Crystal & System & Functional & Remark & log10 of the ratio of the uptake rate on W(110) to that on Si$_3$N$_4$ at 150 °C & log10 of the ratio of the uptake rate on W(110) to that on Si$_3$N$_4$ at 250 °C & log10 of the ratio of the uptake rate on W(110) to that on Si$_3$N$_4$ at 350 °C \\
\hline
clean W(110) vs. a-Si$_3$N$_4$, σ(NH$_2$) = 4.3 nm⁻², σ(NH) = 4.3 nm⁻² & initial uptake of (cyclopentadienyl)trimethoxohafnium after the inhibitor bis(dimethylamino)dimethylsilane (100 Pa; a full layer wherever it stays), precursor supplied at 10 Pa & transition-state theory on optB88-vdW//r2SCAN+rVV10 (no better than guessing on published processes) & r2SCAN+rVV10 missed its lab check on sticking probabilities; first steps on ideal surfaces, not a film's selectivity; one patch of a glass that a learned potential made; the slab has a lower form; this approach missed its lab check on selectivity; uptake on W(110) is rough & -14.4 & -12.6 & -11.1 \\